Calculated properties

Calculations on S at the Σ9 (221)[1-10] symmetric tilt grain boundary in fcc Cu (substituting for Cu 0.5 Å from the boundary plane, one solute atom per 0.77 nm²) with DFT (r2SCAN) (remark: this method missed its lab check) yield a dopant or impurity segregation energy, bulk Cu substitutional site as zero (negative if trapped) of -0.75 eV.